Calculated properties

crystal & space group & theory & logarithmic mean energy of the phonons that couple [meV] & product of λ and the phonons' mean square energy [meV²] \\
\hline
YIr$_2$Si$_2$ & I4/mmm, No. 139 & DFT (PBEsol) & 20.2 & 263 \\